U4RuPt [P1] | r²SCAN | g(EF) 1.44 per eV per atom
La6Pt3Ag [P21/m] | r²SCAN | g(EF) 1.00 per eV per atom